compound  symmetry  functional  remark  result
CuSnBi  P-43m  PET-OMat-S (machine-learned potential)  without LO-TO splitting  highest zone-center phonon frequency 135 cm⁻¹
K₃Rb₃H₄Br₂  C2, monoclinic  r²SCAN+D4+SOC  doubtful  hole mass (harmonic mean over directions) 3.227 m_e
FeCdGa₅  Ama2, orthorhombic  optPBE-vdW  -  formation energy 0.0 eV per atom
LaCe₂SnO  P4/mmm, tetragonal  SevenNet-0 (machine-learned potential)  without LO-TO splitting  highest zone-center phonon frequency 199 cm⁻¹
Ga₂AlN₂P  Imm2, orthorhombic  DFT-LDA  -  formation energy -0.6 eV per atom
LaClAt₂  R3m, rhombohedral  HSE06+D3  -  volume 40 Å³ per atom
Cd₆SSe₂Te₃  Pmm2, orthorhombic  N12  -  mean electron effective mass 0.06 electron masses
HfAuAg  I4mm  hybrid DFT (HSE06)  doubtful: it includes the strain energy of another functional's geometry  formation energy -0.3 eV per atom